Computed values

r2SCAN+U shifted to the HSE06 gap predicts that AlWO4 (P21/c, #14) has a static index of refraction (electronic only) of 2.33, a high-frequency dielectric constant of 5.42, a refractive index at 589 nm of 2.42, a birefringence in the long-wavelength limit of 0.144, a birefringence value (Δn) at λ = 589 nm of 0.329 and a direct-transition absorption onset at α = 1 × 10⁴ cm⁻¹ of 1.06 eV.
r2SCAN+rVV10 gives Na2LiGdI6 (C2, #5) an unsigned quadrupole coupling constant (QCC) of Gd of 41.4 MHz and a frequency of the uppermost Gd NQR line of 20.8 MHz.
r2SCAN gives Ba5Ru3O12 (Pnma, #62) a b-axis hole mass mh,b of 3.8 m0.
r2SCAN predicts that Cm4Zr3TiO14 (R-3m) has an effective hole mass parallel to the ab plane of 2.9 m0 and a hole effective mass along the c axis of 10 m0.